When MnCu2Ge (space group P4/mmm) is calculated with r2SCAN, the Cu 3d electron count per atom (filled states) is 9.7, the centre of gravity of the occupied Cu 3d states with respect to the Fermi energy is -3.39 eV, the Mn 3d electron count per atom (filled states) is 5.7, the centre of gravity of the occupied Mn 3d states with respect to the Fermi energy is -3.02 eV, the Ge 4s electron count per atom (filled states) is 1.6 and the centre of gravity of the occupied Ge 4s states with respect to the Fermi energy is -9.21 eV.